First-principles data

r²SCAN gives K2TlSb2 in #62 a magnetic moment per atom of 0.0 μB per atom.

r2SCAN+rVV10 gives Cs3Sc3Hf2S10 in Cm a magnetic moment per atom of 0.0 μB per atom.